At the r2SCAN+rVV10 level, the reaction Hf(OtBu)4 → C16H35HfO4* + H* (by C-H scission; Hf(OtBu)4 = tetrakis(tert-butoxo)hafnium) on W(110) (clean surface) (1.48 nm² supercell) shows a Bader charge of the reacting W atom at the transition state of 0.25 e, a Bader charge of the reacting C atom at the transition state of -0.25 e and a Bader charge of the reacting H atom at the transition state of -0.13 e.